At the DFT-r2SCAN level, tetragonal Ti5TaAu2 [#115] shows a phonon-limited basal-plane resistivity at 300 K of 28.97 μΩ cm, a phonon resistivity ρph parallel to c at T = 300 K of 47.26 μΩ cm, a dimensionless electron–phonon coupling λel-ph of 0.290 and an electronic mean free path at T = 300 K of 5.274 nm.
At the DFT-PBEsol level, Mg3Zr2 [R-3m] (+2% biaxial strain in the (0001) plane) shows a lowest ω_opt(Γ) (< 0 if imaginary) of 65.29 cm-1.
At the DFT-PBEsol level, monoclinic MgHgZnTe3 [#8] shows an electron effective mass m* of 0.07 m_0.
According to PET-OMAD-S (machine-learned potential), orthorhombic W2Nb [#63] ((100) in-plane biaxial strain of -1.2%) has a strain energy of 5.516 meV per atom and a mean in-plane stress σ∥ (positive = tensile) of -4.586 GPa.